Q: What does HSEsol+SOC give for Sr2ZrTaO6 in Fm-3m?
A: The calculated band gap is 0.00 eV.

Q: What does TM give for ZrAu2Al in Fm-3m?
A: The calculated band gap is 0.00 eV.

Task: estimate the DD-RSH-CAM result for calcium astatide in P-3m1.
Answer: calculated band gap 4.72 eV

Q: What does DD-r2SCANH give for K5H4F in R-3m?
A: The calculated band gap is 6.36 eV.

Task: estimate the optB88-vdW result for MnFeCo3Ni3 in P4mm.
Answer: calculated band gap 0.00 eV

Q: What does HSE give for AgBiS in P1 (at 8 GPa)?
A: The calculated band gap is 0.00 eV.

Task: estimate the HSE result for ordered Ta0.5Nb0.5Pt7 in P-1.
Answer: calculated band gap 0.00 eV

Q: What does GGA-PBEsol give for Ti4Ru2Fe4Ir2Zn3Ga in Fmm2 (at 6 GPa)?
A: The calculated band gap is 0.00 eV.

Q: What does HSE give for Ti4O5 in I4/m (-2% biaxial strain in the (001) plane)?
A: The calculated band gap is 0.00 eV.

Q: What does BLYP give for Fe3GaN in Cmcm (+1.5% biaxial strain in the (001) plane)?
A: The calculated band gap is 0.00 eV.

Q: What does BEEF-vdW give for Zr3GeP in P-1?
A: The calculated band gap is 0.00 eV.

Task: estimate the HSE result for Au6Sn2Bi3Sb in Amm2 (+1.6% uniaxial strain along [001], other dimensions held).
Answer: calculated band gap 0.00 eV